First-principles data

DFT-r2SCAN run on BN (space group P63/mmc), P migration by the vacancy mechanism, hexagonal, on N's site, paired with a vacancy of N, charge +1 finished: ΔE_m for migration in the (0 0 1) plane = 5.20 eV, highest solute-jump saddle-point energy E_sp = 4.69 eV, three-dimensional diffusion barrier (upper limit) = 6.31 eV
DFT-r2SCAN run on MgCd₂S₃ (space group Imm2), hole trapped by its own lattice distortion (remark: no self-trapped carrier was found) finished: self-trapping energy = 0.00 eV